crystal & space group & system & theory & result \\
\hline
monoclinic Cd2 Mg1 Se4 Zn1 & Pc & superlattice with a 2 + 2 repeat & MACE-MPA-0+D3(BJ) (machine-learned potential) & shear modulus (Hill average) 15.06 GPa; Young's modulus (Hill average) 41.01 GPa \\
hexagonal Cu6 Ga1 Sn1 & P-6m2 & superlattice with a 1 + 1 repeat & SevenNet-0 (machine-learned potential) & shear modulus (Hill average) 22.20 GPa; Young's modulus (Hill average) 62.65 GPa; highest zone-centre vibration of the computed cell 215.5 cm⁻¹ \\
orthorhombic Cd1 Mg1 S1 Se1 & I2$_{1}$2$_{1}$2$_{1}$ & superlattice with a 1 + 1 repeat & PET-OMAD-S (machine-learned potential) & shear modulus (Hill average) 14.70 GPa; Young's modulus (Hill average) 40.36 GPa; highest zone-centre vibration of the computed cell 330.0 cm⁻¹ \\
monoclinic Ge1 O4 Zr1 & Pc & - & SevenNet-l3i5 (machine-learned potential) & shear modulus (Hill average) 81.34 GPa; Young's modulus (Hill average) 213.0 GPa; highest zone-centre vibration of the computed cell 744.9 cm⁻¹; Poisson's ratio (Hill average) 0.309; longitudinal speed of sound in a polycrystal 7.168 km/s; transverse speed of sound in a polycrystal 3.768 km/s \\